Simulation summary

DFT (r2SCAN) run on La2MgIr2 (Immm) finished: permittivity at 633 nm (ε1) = 4.4, permittivity at 633 nm (ε2) = 16
DFT (r2SCAN) run on ZrAg9 (C2/m) finished: permittivity at 633 nm (ε1) = -7.6, permittivity at 633 nm (ε2) = 24
DFT (r2SCAN) run on Ba2Ni2Ge2N (C2/m) finished: permittivity at 633 nm (ε1) = 0.16, permittivity at 633 nm (ε2) = 9.8
DFT (r2SCAN) run on Y2TaNbGe2 (P-4m2) finished: permittivity at 633 nm (ε1) = 6.8, permittivity at 633 nm (ε2) = 19
r²SCAN+rVV10 run on Y3CuTe2 (C2/m) finished: permittivity at 633 nm (ε1) = 2.5, permittivity at 633 nm (ε2) = 5.6
DFT (r2SCAN) run on ScPt5Zn4 (P4/mmm) finished: permittivity at 633 nm (ε1) = -8.9, permittivity at 633 nm (ε2) = 17
DFT (r2SCAN) run on Ba2Pd6BAs (R-3m) finished: permittivity at 633 nm (ε1) = 1.1, permittivity at 633 nm (ε2) = 18
DFT (r2SCAN) run on NiRh2Ir (P4mm) finished: permittivity at 633 nm (ε1) = -32, permittivity at 633 nm (ε2) = 32
DFT (r2SCAN) run on LaPdAgAl2 (P4/nmm) finished: permittivity at 633 nm (ε1) = -6.4, permittivity at 633 nm (ε2) = 12
DFT (r2SCAN) run on Ba2MgSbO6 (Fm-3m) finished: permittivity at 633 nm (ε1) = 1.8, permittivity at 633 nm (ε2) = 0.21
DFT (r2SCAN) run on Zr4TiBi (C2/c) finished: permittivity at 633 nm (ε1) = -0.34, permittivity at 633 nm (ε2) = 24
DFT (r2SCAN) run on Ru4AuAl5 (P4/mmm) finished: permittivity at 633 nm (ε1) = 1.7, permittivity at 633 nm (ε2) = 9.3
DFT (r2SCAN) run on MoNiPt2 (I4/mmm) finished: permittivity at 633 nm (ε1) = 12, permittivity at 633 nm (ε2) = 37
DFT (r2SCAN) run on TiNb5 (Cmmm) finished: permittivity at 633 nm (ε1) = -4.5, permittivity at 633 nm (ε2) = 16
DFT (r2SCAN) run on PaCuGeO (P4/nmm) finished: permittivity at 633 nm (ε1) = -5.6, permittivity at 633 nm (ε2) = 17
DFT (r2SCAN) run on Nb3Rh2Pd (P4/mmm) finished: permittivity at 633 nm (ε1) = -5.7, permittivity at 633 nm (ε2) = 31